Simulation summary

A Cr dopant on a Mg site in MgO (Fm3̄m) (charge +1, spin 3/2, about Oh symmetry, nucleus: Cr with 6 O at 2.02 Å, part of the defect and with the most spin) was studied in HSE06 hybrid DFT (remark: not checked against measurements), where its chromium-53 nuclear quadrupole coupling constant (NQCC) equals 0.00 MHz.